exchange reaction RuOF4(g) + AlH3(g) → RuH(O)F3(g) + AlH2F(g); ωB97X-D3(BJ) (remark: a species has a lower, rearranged form); length of the newly formed Ru–H bond in the first product: 1.56 Å; MBO of the newly formed Ru–H bond in product 1: 0.89; Hirshfeld charge q(Ru) in the first product: 0.88 e